Simulation summary

- Si2H6* dissociation to 2 SiH3* on TaSi2(10-12) (Si-terminated) with a preadsorbed CH3O coverage of 7.9 nm⁻², 1.53 nm² cell: rev-vdW-DF2 (remark: this method missed its lab check on clean surfaces' barriers; the layer has a lower arrangement that the search missed; the surface itself rearranges; counts from the reactant's rearranged layer; the top may be too high, as its layer is in a higher form than the reactant's; the search may have missed a lower arrangement of the layer; may include a further rebuilding of the surface; any barrier to entering the layer is left out) transition-state energy referenced to the vapor-phase reactant 1.61 eV
- reaction Ir(EtCp)(chd)* → Ir(EtCp)* + chd* on Ir(111) precovered with 5.6 NH per nm², 1.61 nm² cell, chd: 1,3-cyclohexadiene: optB88-vdW//rev-vdW-DF2 (remark: the same calculation in rev-vdW-DF2 missed its lab check on clean surfaces' barriers; the surface itself rearranges; counts from the reactant's rearranged layer; the top may be too high, as its layer is in a higher form than the reactant's; the search may have missed a lower arrangement of the layer; DFT didn't follow the whole path) transition-state energy referenced to the vapor-phase reactant 1.02 eV
- the reaction Si2H6* → SiH3SiH2* + H* on Si-terminated IrSi(011) (axes b < a < c) precovered with 5.1 F per nm², 1.57 nm² cell: optB88-vdW//rev-vdW-DF2 (remark: the same calculation in rev-vdW-DF2 missed its lab check on clean surfaces' barriers; any barrier to entering the layer is left out) transition-state energy referenced to the vapor-phase reactant -0.74 eV
- reaction Rh(C2H4)2(acac)* → Rh(C2H4)2* + acac* on Rh(111) precovered with 11.4 Al per nm², 1.57 nm² cell, acac: acetylacetonate: optB88-vdW//rev-vdW-DF2 (remark: the same calculation in rev-vdW-DF2 missed its lab check on clean surfaces' barriers; the layer has a lower arrangement that the search missed; the surface itself rearranges; the search may have missed a lower arrangement of the layer) transition-state energy referenced to the vapor-phase reactant -4.41 eV
- reaction Ru(CH2CHCHCH2)(PhEt)* → Ru(CH2CHCHCH)(PhEt)* + H* on Ru(0001) precovered with 5.0 O per nm², 1.59 nm² cell, PhEt: ethylbenzene: RPBE//rev-vdW-DF2 transition-state energy referenced to the vapor-phase reactant 1.14 eV, change in apparent activation energy relative to the clean surface, both measured from the gas phase 1.28 eV
- the reaction MoO2Br2* → MoOBr2* + O* on Mo(321) precovered with 5.4 Al per nm², 1.11 nm² cell: optB88-vdW//rev-vdW-DF2 (remark: the same calculation in rev-vdW-DF2 missed its lab check on clean surfaces' barriers) transition-state energy referenced to the vapor-phase reactant -5.19 eV, change in apparent activation energy relative to the clean surface, both measured from the gas phase 0.97 eV
- surface reaction Co(CH2CHCH2)(CO)3_ads → Co(CH2CHCH2)(CO)2_ads + CO_ads at the Co/Si-terminated (110) surface of CoSi2: optB88-vdW//rev-vdW-DF2 (remark: the same calculation in rev-vdW-DF2 missed its lab check; DFT didn't follow the whole path) transition-state energy referenced to the vapor-phase reactant -0.51 eV
- bond scission in adsorbed SiF2I2 yielding SiFI2* + F* on the Ni/Si termination of NiSi(010) (Miller indices for b < a < c): RPBE//rev-vdW-DF2 (remark: the path may rise further; only an estimate, as no saddle converged) transition-state energy referenced to the vapor-phase reactant 0.72 eV